At the DFT-PBE level, CsNdZnTe3 [Cmcm] (remark: 4f moments left out) shows a net spin moment of 0.00 Bohr magnetons per atom.

At the DFT-PBE level, rhombohedral silver bismuth disulfide (AgBiS2) [R-3m, no. 166] shows a net spin moment of 0.00 Bohr magnetons per atom.

At the DFT-PBE level, tetragonal K2OsO2Br4 [I4/mmm, no. 139] shows a net spin moment of 0.00 Bohr magnetons per atom.

At the r²SCAN+rVV10 level, monoclinic Tl2Au2ThTe4 [C2/m, no. 12] shows a mass density of 9.40 g/cm^3 and a cohesive energy per atom of 3.81 eV per atom.

According to r²SCAN+rVV10, K3Au3P2 [R-3m] has a mean atomic volume of 25.9 Å³/atom.

At the DFT-PBE level, orthorhombic Hg2ZnTe2Cl2 [I212121, no. 24] shows a calculated bandgap of 1.68 eV.

At the r²SCAN+U+rVV10 level, NiCl3 [P-1] shows a calculated bandgap of 0.32 eV.

At the DFT-r2SCAN level, trigonal rubidium iron molybdate (RbFeMo2O8) [P-3, no. 147] shows a mass density of 3.73 g/cm^3, a decomposition energy ΔEd (compound minus competing phases) of -7 meV atom⁻¹ and a cohesive energy per atom of 5.37 eV per atom.

According to DFT-r2SCAN, cubic GdHg6Sn [Fm-3m, no. 225] has an enthalpy of formation of -0.12 eV per atom.

According to DFT-HSE06, orthorhombic Na2CuCdF7 [Imma, no. 74] has a mean atomic volume of 13.4 Å³/atom.

According to r²SCAN+U, cubic manganese difluoride (MnF2) [Fd-3m, no. 227] has an energy of the lowest non-ferromagnetic order relative to the ferromagnetic state of -29.6 meV per magnetic atom.

At the DFT-r2SCAN level, hexagonal La2CdAl3 [P63/mmc, no. 194] shows a mean atomic volume of 23.2 Å³/atom.

According to DFT-r2SCAN, tetragonal BaMgTiO4 [I-4, no. 82] has a net spin moment of 0.00 Bohr magnetons per atom.

According to DFT-r2SCAN, tetragonal Tl2La2Ti3O10 [I4/mmm, no. 139] has a mean atomic volume of 13.9 Å³/atom.

According to DFT-r2SCAN, Mn3GeC [Pm-3m] (no spin) has a calculated bandgap of 0.00 eV.

According to r²SCAN+D4, triclinic chlorine monoxide (ClO) [P-1, no. 2] has a net spin moment of 0.00 Bohr magnetons per atom.

According to DFT-r2SCAN, monoclinic Cs2RuH6Te [Cm, no. 8] has a highest magnetic moment on any atom of 0.47 Bohr magnetons, a saturation magnetic polarisation Js of 0.00 T and an energy of the lowest non-ferromagnetic order relative to the ferromagnetic state of -28 meV per magnetic atom.

According to DFT-r2SCAN, monoclinic ReTc2O6 [P21, no. 4] has a mass density of 8.40 g/cm^3, a decomposition energy ΔEd (compound minus competing phases) of 52 meV atom⁻¹, a cohesive energy per atom of 5.74 eV per atom and an electronic DOS g(EF) of 0.25 per eV per atom.

According to DFT-r2SCAN, rhombohedral LaNi8 [R-3m, no. 166] has a net spin moment of 0.46 Bohr magnetons per atom.

According to DFT-r2SCAN, CsCu4Se3 [P4/mmm] has a mass density of 6.14 g/cm^3, a decomposition energy ΔEd (compound minus competing phases) of 11 meV atom⁻¹, a cohesive energy per atom of 3.44 eV per atom and an electronic DOS g(EF) of 0.45 per eV per atom.

According to DFT-r2SCAN, C54 TiGe2 [Fddd] has a net spin moment of 0.00 Bohr magnetons per atom.

According to DFT-r2SCAN, monoclinic KLi2Be3P3 [P21/m, no. 11] has a mass density of 1.82 g/cm^3, a decomposition energy ΔEd (compound minus competing phases) of 28 meV atom⁻¹ and a cohesive energy per atom of 3.45 eV per atom.

At the DFT-r2SCAN level, Ba2Ag [Fm-3m] shows a mass density of 4.75 g/cm^3, a decomposition energy ΔEd (compound minus competing phases) of 63 meV atom⁻¹, a cohesive energy per atom of 2.43 eV per atom and an electronic DOS g(EF) of 1.30 per eV per atom.

According to r²SCAN+U, Pb4Fe3O8Br [P4/mmm] has a net spin moment of 0.00 Bohr magnetons per atom.